Task: estimate the r2SCAN meta-GGA result for rhombohedral ScZrMnNi₃ (R3m, no. 160).
Answer: total magnetic moment per atom 0.51 μ_B/atom